First-principles data

Task: estimate the BLYP result for InBi (indium monobismuthide) [P4/mmm, tetragonal] (under 1 GPa pressure) (remark: doubtful).
Answer: ⟨vF⟩ 8.324 10⁵ m/s

Q: What does MS0 give for Cs2NaVI6 [P-3m1, trigonal] ([1-100]–[0001] shear strain: +1.5%) (remark: doubtful: the average over energy may be far from the value at the Fermi level itself, and can even change the other way)?
A: The density of electronic states g(E) within roughly 0.2 eV on either side of the Fermi level is 0.527 states/eV per atom.